Computed values

1. rhombohedral SrSiF$_6$ (space group R$\bar{3}$m, No. 166): HSE06 hybrid DFT calculated band gap E$_g$ 10.07 eV
2. orthorhombic MgCuAl$_3$ (space group Pnma, No. 62): r2SCAN meta-GGA atomic volume 16.8 A^3/atom
3. orthorhombic Sc$_3$Ir$_4$Ga (space group Pmmm, No. 47): r2SCAN meta-GGA ratio of absorption cross-section to particle volume for a small sphere suspended in water at wavelengths of 400 to 700 nm 17 μm²/μm³, ratio of absorption cross-section to particle volume for a small sphere suspended in water at wavelengths of 700 to 1350 nm 4.7 μm²/μm³
4. AuSn2 (space group Pnnm): r2SCAN meta-GGA L* 87, a* coordinate in CIELAB color space -1, b* value -1, colour coordinate C* (CIELAB) 1